{"formula": "In-Ga-O in the amorphous phase (In:Ga at. ratio 1:2)", "case": "Ga atom (bonded to 5 O at 1.88 to 2.16 Å), defect-free, quenched sample 5", "xc": "r²SCAN", "remark": "such values missed their lab check; a learned potential made the glass", "⁷¹Ga quadrupole coupling constant (C_Q) [MHz]": 22.1, "quadrupolar asymmetry parameter ηQ": 0.66}
{"formula": "amorphous In-Ga oxide (In:Ga = 1:5)", "case": "Ga atom (bonded to 4 O; to 5 O without the defect; 2.79 Å from the defect) at an O vacancy with one H 2.9 Å away (charge -1; as H on metal; the missing O was bonded to 4 Ga; the metals nearest to the vacant site are Ga at 1.4 Å, Ga at 1.5 Å, Ga at 2.4 Å, Ga at 3.5 Å and Ga at 3.8 Å)", "xc": "HSE06 on r2SCAN geometries", "remark": "such values missed their lab check; a learned potential made the glass; metals trap two of the electrons, and in HSE06 such forms are almost never as stable as charge +1", "⁷¹Ga quadrupole coupling constant (C_Q) [MHz]": 15.9}
{"formula": "amorphous In-Ga-Zn oxide (In:Ga:Zn = 2:3:1)", "case": "Ga atom (bonded to 4 O at 1.79 to 1.90 Å), defect-free, quenched sample 8", "xc": "HSE06 on r2SCAN geometries", "remark": "such values missed their lab check; a learned potential made the glass", "⁷¹Ga quadrupole coupling constant (C_Q) [MHz]": -20.7}
{"formula": "amorphous mixed oxide of indium, gallium and zinc in the atomic proportions 1:2:1", "case": "Ga atom (bonded to 5 O; 3.85 Å from the defect) at an O vacancy holding one H (charge +1; as H on metal; the missing O was bonded to 1 In and 2 Ga; nearest metals Ga at 1.8 Å, Ga at 2.2 Å, In at 3.3 Å, In at 3.4 Å and Ga at 3.5 Å)", "xc": "HSE06 on r2SCAN geometries", "remark": "such values missed their lab check; a learned potential made the glass; the sign means little, as η is near 1", "⁷¹Ga quadrupole coupling constant (C_Q) [MHz]": 22.5}
{"formula": "amorphous mixed oxide of indium, gallium and zinc in the atomic proportions 3:2:1", "case": "Ga atom (bonded to 4 O; to 5 O without the defect; 2.22 Å from the defect) at an O vacancy (charge +2; the missing O was bonded to 1 In and 2 Ga; nearest metals In at 1.9 Å, Ga at 2.2 Å, Ga at 2.7 Å, Ga at 3.4 Å and Ga at 3.5 Å)", "xc": "r²SCAN", "remark": "such values missed their lab check; a learned potential made the glass; includes a lasting rearrangement of the glass", "⁷¹Ga quadrupole coupling constant (C_Q) [MHz]": 19.2, "quadrupolar asymmetry parameter ηQ": 0.51}
{"formula": "am-Ga2O3", "case": "Ga atom (bonded to 5 O at 1.86 to 2.15 Å), defect-free, quenched sample 6", "xc": "r²SCAN", "remark": "such values missed their lab check; a learned potential made the glass", "⁷¹Ga quadrupole coupling constant (C_Q) [MHz]": -20.7, "quadrupolar asymmetry parameter ηQ": 0.27}
{"formula": "Ga-Zn-O in the amorphous phase (Ga:Zn at. ratio 2:1)", "case": "Ga atom (neighbours O at 1.82, 1.83, 1.84 and 2.05 Å; nearest metal Ga at 3.01 Å; 2.62 Å from the defect) at an O vacancy (charge +2; the missing O was bonded to 2 Ga and 1 Zn; nearest metals Zn at 1.8 Å, Ga at 2.1 Å, Ga at 2.6 Å, Zn at 3.0 Å and Ga at 3.3 Å)", "xc": "LAK on r2SCAN geometries", "remark": "such values missed their lab check; a learned potential made the glass", "⁷¹Ga quadrupole coupling constant (C_Q) [MHz]": 27.2, "quadrupolar asymmetry parameter ηQ": 0.24}
{"formula": "amorphous mixed oxide of indium, gallium and zinc in the atomic proportions 1:4:1", "case": "Ga atom (bonded to 4 O at 1.79 to 1.89 Å), defect-free, quenched sample 5", "xc": "r²SCAN", "remark": "such values missed their lab check; a learned potential made the glass", "⁷¹Ga quadrupole coupling constant (C_Q) [MHz]": 15.7, "quadrupolar asymmetry parameter ηQ": 0.43}
{"formula": "amorphous Ga-Zn oxide (Ga:Zn = 1:2)", "case": "Ga atom (bonded to 4 O; 2.85 Å from the defect) at interstitial H (charge +1; as a hydroxyl; nearest metals Ga at 2.4 Å, Zn at 2.5 Å, Zn at 2.6 Å, Zn at 2.8 Å and Ga at 2.9 Å)", "xc": "r²SCAN", "remark": "such values missed their lab check; a learned potential made the glass; includes a lasting rearrangement of the glass", "⁷¹Ga quadrupole coupling constant (C_Q) [MHz]": 9.7, "quadrupolar asymmetry parameter ηQ": 0.82}
{"formula": "Ga-Zn-O in the amorphous phase (Ga:Zn at. ratio 5:1)", "case": "Ga atom (bonded to 4 O; 3.56 Å from the defect) at interstitial H (charge +1; as a hydroxyl; nearest metals Ga at 2.4 Å, Ga at 2.4 Å, Ga at 2.6 Å, Zn at 2.7 Å and Zn at 3.1 Å)", "xc": "r²SCAN", "remark": "such values missed their lab check; a learned potential made the glass", "⁷¹Ga quadrupole coupling constant (C_Q) [MHz]": 20.8, "quadrupolar asymmetry parameter ηQ": 0.26}
{"formula": "In-Ga-O in the amorphous phase (In:Ga at. ratio 3:1)", "case": "Ga atom (neighbours O at 1.89, 1.89, 1.91 and 1.99 Å; H at 1.86 Å; nearest metal In at 3.10 Å; 1.86 Å from the defect) at an O vacancy holding two H (charge +2; as one H on metal and a hydroxyl; the missing O was bonded to 3 In and 1 Ga; nearest metals Ga at 2.0 Å, In at 2.1 Å, In at 2.2 Å, In at 2.4 Å and In at 3.6 Å)", "xc": "LAK on r2SCAN geometries", "remark": "such values missed their lab check; a learned potential made the glass", "⁷¹Ga quadrupole coupling constant (C_Q) [MHz]": 18.8, "quadrupolar asymmetry parameter ηQ": 0.41}
{"formula": "In-Ga-O in the amorphous phase (In:Ga at. ratio 2:1)", "case": "Ga atom (bonded to 4 O; 3.27 Å from the defect) at an O vacancy holding one H (charge -1; as H on metal; the missing O was bonded to 3 In and 1 Ga; nearest metals In at 1.9 Å, Ga at 2.1 Å, In at 2.1 Å, In at 2.6 Å and In at 3.3 Å)", "xc": "LAK on r2SCAN geometries", "remark": "such values missed their lab check; a learned potential made the glass; the structure isn't a minimum in HSE06; it may ionize in a larger cell; metals trap two of the electrons, and in HSE06 such forms are almost never as stable as charge +1", "⁷¹Ga quadrupole coupling constant (C_Q) [MHz]": 15.5}
{"formula": "amorphous In-Ga oxide (In:Ga = 1:1)", "case": "Ga atom (bonded to 4 O; to 5 O without the defect; 2.95 Å from the defect) at an O vacancy holding one H (charge -1; as H on metal; the missing O was bonded to 1 In and 2 Ga; nearest metals Ga at 1.7 Å, In at 2.0 Å, Ga at 3.0 Å, Ga at 3.5 Å and Ga at 3.5 Å)", "xc": "LAK on r2SCAN geometries", "remark": "such values missed their lab check; a learned potential made the glass; it may ionize in a larger cell; metals trap two of the electrons, and in HSE06 such forms are almost never as stable as charge +1; includes a lasting rearrangement of the glass", "⁷¹Ga quadrupole coupling constant (C_Q) [MHz]": -10.0}
{"formula": "Ga-Zn-O in the amorphous phase (Ga:Zn at. ratio 1:5)", "case": "Ga atom (bonded to 4 O; 3.60 Å from the defect) at an O vacancy (charge 0; the missing O was bonded to 2 Ga and 1 Zn; nearest metals Ga at 1.6 Å, Ga at 1.8 Å, Zn at 2.5 Å, Zn at 3.0 Å and Zn at 3.4 Å)", "xc": "HSE06 on r2SCAN geometries", "remark": "such values missed their lab check; a learned potential made the glass", "⁷¹Ga quadrupole coupling constant (C_Q) [MHz]": -16.1}
{"formula": "amorphous Ga-Zn oxide (Ga:Zn = 1:1)", "case": "Ga atom (bonded to 4 O; 3.46 Å from the defect) at an O vacancy (charge 0; the missing O was bonded to 2 Ga and 1 Zn; nearest metals Ga at 1.5 Å, Ga at 1.7 Å, Ga at 3.5 Å, Ga at 3.6 Å and Zn at 3.6 Å)", "xc": "HSE06 on r2SCAN geometries", "remark": "such values missed their lab check; a learned potential made the glass; includes a lasting rearrangement of the glass", "⁷¹Ga quadrupole coupling constant (C_Q) [MHz]": -22.8}